{"compound": "MgNi2Ga", "space_group": "Fm-3m", "method": "LDA", "density of states within about 0.2 eV of the Fermi level [states/eV per atom]": 0.553, "mean Fermi velocity [10⁵ m/s]": 5.751}
{"compound": "Fe6PtPdNi2", "space_group": "P4mm", "method": "PBEsol", "density of states within about 0.2 eV of the Fermi level [states/eV per atom]": 0.802, "spin polarisation near the Fermi level [%]": -44.32, "largest spin moment on one atom [μB]": 2.850}
{"compound": "CoCuSb", "space_group": "F-43m", "method": "WC", "density of states within about 0.2 eV of the Fermi level [states/eV per atom]": 0.914, "mean Fermi velocity [10⁵ m/s]": 4.446}
{"compound": "Mn5Pt4Au", "space_group": "P4/mmm", "method": "HSE12s", "remark": "not the ground state", "density of states within about 0.2 eV of the Fermi level [states/eV per atom]": 0.231, "largest spin moment on one atom [μB]": 4.549}
{"compound": "IrPdGe", "space_group": "P4/nmm", "system": "biaxially strained by -1% in the (100) plane", "method": "PBEsol", "density of states within about 0.2 eV of the Fermi level [states/eV per atom]": 0.707, "energy relative to the unstrained cell [meV/atom]": 2.497, "mean in-plane stress, positive in tension [GPa]": -2.491}
{"compound": "SmSF", "space_group": "P4/nmm", "system": "at 8 GPa", "method": "mTASK", "density of states within about 0.2 eV of the Fermi level [states/eV per atom]": 0.929, "spin polarisation near the Fermi level [%]": 99.94, "largest spin moment on one atom [μB]": 5.075}
{"compound": "WTa2", "space_group": "P-1", "method": "r2SCAN", "density of states within about 0.2 eV of the Fermi level [states/eV per atom]": 0.903}
{"compound": "Pt3Mn4", "space_group": "R3", "system": "at p = 20 GPa", "method": "HSE06", "remark": "not the ground state", "density of states within about 0.2 eV of the Fermi level [states/eV per atom]": 0.388, "spin polarisation near the Fermi level [%]": -36.95, "largest spin moment on one atom [μB]": 4.177}
{"compound": "Fe2PdAl2B2", "space_group": "Cmmm", "method": "r2SCAN", "density of states within about 0.2 eV of the Fermi level [states/eV per atom]": 0.283, "spin polarisation near the Fermi level [%]": 9.19, "largest spin moment on one atom [μB]": 1.520}
{"compound": "VW3", "space_group": "Immm", "system": "biaxially strained by -0.8% in the (010) plane", "method": "MS-B86bl", "density of states within about 0.2 eV of the Fermi level [states/eV per atom]": 0.395, "mean Fermi velocity [10⁵ m/s]": 7.198}
{"compound": "Eu2SiN2O2", "space_group": "P-3m1", "method": "PBEsol", "density of states within about 0.2 eV of the Fermi level [states/eV per atom]": 1.476, "spin polarisation near the Fermi level [%]": 99.84, "largest spin moment on one atom [μB]": 6.019}
{"compound": "Mn2B", "space_group": "I4/mcm", "method": "PBEsol+SOC", "density of states within about 0.2 eV of the Fermi level [states/eV per atom]": 0.824}
{"compound": "Y4PtGa3", "space_group": "Imm2", "system": "at 1 GPa", "method": "r2SCAN", "density of states within about 0.2 eV of the Fermi level [states/eV per atom]": 0.612}
{"compound": "Si2Te3", "space_group": "P1", "method": "WC", "density of states within about 0.2 eV of the Fermi level [states/eV per atom]": 0.364}
{"compound": "Ni4BSi", "space_group": "P4/mmm", "method": "r2SCAN", "density of states within about 0.2 eV of the Fermi level [states/eV per atom]": 0.304}
{"compound": "ZrPt7", "space_group": "Fm-3m", "method": "r2SCAN", "density of states within about 0.2 eV of the Fermi level [states/eV per atom]": 0.962}
{"compound": "La2AlSi", "space_group": "Amm2", "method": "TPSS", "density of states within about 0.2 eV of the Fermi level [states/eV per atom]": 0.778}
{"compound": "Cu5Pd", "space_group": "P4/mmm", "method": "LDA", "density of states within about 0.2 eV of the Fermi level [states/eV per atom]": 0.331}
{"compound": "TaTi2O6", "space_group": "P312", "method": "PBEsol", "density of states within about 0.2 eV of the Fermi level [states/eV per atom]": 0.630, "spin polarisation near the Fermi level [%]": 40.26, "largest spin moment on one atom [μB]": 0.295}
{"compound": "Al2GaP2As", "space_group": "I4mm", "method": "PBEsol", "density of states within about 0.2 eV of the Fermi level [states/eV per atom]": 0.422}
{"compound": "ScAuTe2", "space_group": "R-3m", "system": "with the lattice vectors of ScInTe2", "method": "PBEsol", "density of states within about 0.2 eV of the Fermi level [states/eV per atom]": 0.379, "mean Fermi velocity [10⁵ m/s]": 3.751, "elastic constant C11 [GPa]": 32.30, "elastic constant C12 [GPa]": 31.47, "elastic constant C13 [GPa]": 18.13, "elastic constant C33 [GPa]": 45.73}
{"compound": "HfZrAg", "space_group": "I4mm", "method": "SCAN", "density of states within about 0.2 eV of the Fermi level [states/eV per atom]": 0.429, "mean Fermi velocity [10⁵ m/s]": 4.652}
{"compound": "La4RhLi3", "space_group": "Pmm2", "method": "vdW-DF-cx", "density of states within about 0.2 eV of the Fermi level [states/eV per atom]": 1.071}
{"compound": "MnCoPtAl", "space_group": "F-43m", "method": "PBEsol", "density of states within about 0.2 eV of the Fermi level [states/eV per atom]": 0.235, "mean Fermi velocity [10⁵ m/s]": 6.914, "spin polarisation near the Fermi level [%]": 83.16, "shear modulus (Hill average) [GPa]": 84.12, "Young's modulus (Hill average) [GPa]": 221.8, "elastic constant C11 [GPa]": 264.4}
{"compound": "Ta5Mn4Ir", "space_group": "P4/mmm", "system": "+2.4% uniaxial strain along [110], other dimensions held", "method": "r2SCAN", "remark": "doubtful: the average over energy may be far from the value at the Fermi level itself, and can even change the other way", "density of states within about 0.2 eV of the Fermi level [states/eV per atom]": 0.590}
{"compound": "ZnNi3", "space_group": "I4/mmm", "method": "optB88-vdW", "density of states within about 0.2 eV of the Fermi level [states/eV per atom]": 1.216, "mean Fermi velocity [10⁵ m/s]": 1.947, "spin polarisation near the Fermi level [%]": -52.50, "largest spin moment on one atom [μB]": 0.381}
{"compound": "Y3Si2C2", "space_group": "I4/mmm", "system": "with the lattice vectors of U3Si2C2", "method": "HISS", "remark": "doubtful: it relaxed to a cell whose proportions differ from the given one's by over 8%", "density of states within about 0.2 eV of the Fermi level [states/eV per atom]": 0.423}
{"compound": "PtAgF6", "space_group": "R-3", "system": "+3% uniaxial strain along [1-100]", "method": "mBEEF", "density of states within about 0.2 eV of the Fermi level [states/eV per atom]": 1.000}
{"compound": "PuZn2", "space_group": "P6/mmm", "method": "r²SCAN+SOC", "density of states within about 0.2 eV of the Fermi level [states/eV per atom]": 0.696, "largest spin moment on one atom [μB]": 5.206, "largest orbital moment on one atom, in size [μB]": 1.227}
{"compound": "NiAgAu2In2", "space_group": "P3m1", "method": "LDA", "density of states within about 0.2 eV of the Fermi level [states/eV per atom]": 0.293}
{"compound": "FeCo4In5", "space_group": "P4/mmm", "method": "PBEsol", "density of states within about 0.2 eV of the Fermi level [states/eV per atom]": 0.835, "spin polarisation near the Fermi level [%]": -12.39, "largest spin moment on one atom [μB]": 2.231}
{"compound": "ordered Nb0.8Ta0.2C", "space_group": "I4/m", "system": "with the lattice vectors of Hf4TaC5", "method": "r2SCAN", "density of states within about 0.2 eV of the Fermi level [states/eV per atom]": 0.380}